Computed values

## HgZn4S5 [R3m]
PBEsol results
calculated E_gap: 0.8 eV

## Ca4Sb2Se [P-6m2], (11-20) surface, 7.4 Å film
HSE06 results
calculated E_gap: 1.2 eV

## KNO3 [R3m]
PBE results
calculated E_gap: 3.0 eV

## MgSnSSe [R3m], (11-20) surface, 5.9 Å film
LDA results
calculated E_gap: 1.6 eV